Q: What does HSE06 hybrid DFT give for a (10$\bar{1}$0) slab of trigonal Mg$_{2}$Ir$_{3}$Sb (P$\bar{3}$m1) (3.8 Å thick)?
A: The N(E) within ~0.2 eV of E$_{F}$ is 0.574 states/eV per atom.

Q: What does DFT (PBEsol) give for the (11-20) surface of AgCu3 (R-3m) (5.3 Å film)?
A: The N(E) within ~0.2 eV of E$_{F}$ is 0.352 states/eV per atom.

Q: What does optB88-vdW give for a (100) slab of tetragonal SrPd$_{2}$Ge$_{2}$ (I4/mmm) (6.6 Å thick)?
A: The N(E) within ~0.2 eV of E$_{F}$ is 0.538 states/eV per atom.

Q: What does r2SCAN+rVV10 give for the (10-11) surface of Ta7V6 (R-3m) (12.9 Å film)?
A: The N(E) within ~0.2 eV of E$_{F}$ is 1.055 states/eV per atom.

Q: What does r2SCAN+SOC give for hexagonal Nb$_{4}$B$_{2}$SnS (P$\bar{6}$m2)?
A: The N(E) within ~0.2 eV of E$_{F}$ is 0.375 states/eV per atom.

Q: What does DFT (PBEsol) give for CsCl-type neptunium arsenide (Pm$\bar{3}$m)?
A: The N(E) within ~0.2 eV of E$_{F}$ is 2.256 states/eV per atom, the mean magnitude of the group velocity on the Fermi surface is 1.350 10⁵ m/s, the spin polarization near the Fermi level is 90.59 % and the largest atomic spin magnetic moment is 3.755 Bohr magnetons.
As measured, NpAs (NaCl type, Fm-3m) has an ordered moment of 2.5 μB (single crystal, for Np, field-induced ferromagnetic state at 50 kOe, neutron diffraction).

Task: estimate the r2SCAN+SOC result for the (11-20) surface of Sc2SbSe (P-6m2) (7.9 Å film).
Answer: N(E) within ~0.2 eV of E$_{F}$ 0.651 states/eV per atom

Task: estimate the DFT-LDA result for tetragonal TiNi$_{2}$Al$_{5}$ (I4/mmm).
Answer: N(E) within ~0.2 eV of E$_{F}$ 0.311 states/eV per atom

Q: What does HSE06 hybrid DFT give for TaCu5 (P4/mmm)?
A: The N(E) within ~0.2 eV of E$_{F}$ is 0.403 states/eV per atom.

Task: estimate the HSE06 hybrid DFT result for the (11-20) surface of BaSrPdAl (R3m) (8.8 Å film).
Answer: N(E) within ~0.2 eV of E$_{F}$ 0.820 states/eV per atom

Task: estimate the r2SCAN+D3(BJ) result for hexagonal Mg$_{3}$Y$_{3}$CuGe$_{2}$ (P$\bar{6}$2m) (remark: doubtful).
Answer: N(E) within ~0.2 eV of E$_{F}$ 0.231 states/eV per atom

Task: estimate the HISS result for orthorhombic Y$_{2}$ScRh$_{3}$ (Cmmm) (remark: doubtful).
Answer: N(E) within ~0.2 eV of E$_{F}$ 0.281 states/eV per atom

Task: estimate the HSE06 hybrid DFT result for HfGe2 (Cmcm).
Answer: N(E) within ~0.2 eV of E$_{F}$ 0.254 states/eV per atom

Task: estimate the DFT (PBEsol) result for a (110) slab of cubic TiPdNiGa (F$\bar{4}$3m) (8.5 Å thick).
Answer: N(E) within ~0.2 eV of E$_{F}$ 0.759 states/eV per atom

Q: What does HSE06 hybrid DFT give for a (010) thin film of AlCu (roughly 8 angstroms thick, using the ordered phase's crystallographic axes, outermost aluminum atoms replaced by titanium)?
A: The N(E) within ~0.2 eV of E$_{F}$ is 0.434 states/eV per atom.

Task: estimate the r2SCAN meta-GGA result for a (100) thin film of Y$_{2}$AuSi$_{2}$ (roughly 10 angstroms thick, using the ordered phase's crystallographic axes, outermost yttrium atoms replaced by lanthanum).
Answer: N(E) within ~0.2 eV of E$_{F}$ 0.526 states/eV per atom